| Formula | Space group | System | Theory | Remark | Result | experimental value |
|---|---|---|---|---|---|---|
| Th2GaH4 | #140 | - | DFT (PBEsol) | - | calculated band gap 0.00 eV | - |
| Ti4Ni4GeSi3 | Pm | - | DFT (r2SCAN) | - | density of states within about 0.4 eV of the Fermi level 0.466 states/eV per atom | - |
| TaNb3C2N2 | #12 | - | SevenNet-0 (machine-learned potential) | without LO-TO splitting | highest zone-center phonon frequency 598 cm⁻¹ | - |
| W3ReS4Se4 | P3m1 | - | PBE+D3(BJ) | - | formation energy -0.63 eV per atom | - |
| MnS2 | #205 | - | DFT (r2SCAN) | - | density of states within about 0.4 eV of the Fermi level 0.184 states/eV per atom; spin polarisation near the Fermi level -83.38 %; largest spin moment on one atom 1.194 μB | MnS2 (pyrite, Pa-3): ordered moment = 5 μB (for Mn) |
| SnIn | C2/m | - | revPBE | without LO-TO splitting | highest zone-center phonon frequency 93 cm⁻¹ | - |
| VMoS4 | - | two-dimensional crystal, using the NbMoS4 cell parameters | optB86b-vdW | - | work function 6.18 eV | - |
| α-GaN | - | +3.6% equibiaxial strain in (11-20) | DFT (PBEsol) | - | strain normal to the (11-20) plane -1.876 % | - |